formula & symmetry & system & theory & largest screened d-shell local moment in the paramagnetic phase [μ_B] & maximum equal-time d-shell moment [μ_B] & quasiparticle mass enhancement 1/Z \\
\hline
Nb$_2$FeS$_6$ & Cc, monoclinic & - & PBEsol+DMFT & 0.652 & 1.819 & 1.565 \\
RhCuI$_6$ & C2/m, monoclinic & - & PBEsol+DMFT & 0.050 & 1.168 & 1.013 \\
V$_5$Se$_2$ & I4/mmm, tetragonal & shear strain of +4.5% between the [100] and [001] directions & PBEsol+DMFT & 0.260 & 1.900 & 1.300 \\
Mn2AlB2 MAB phase & Cmmm & - & PBEsol+DMFT & 0.450 & 1.859 & 1.615 \\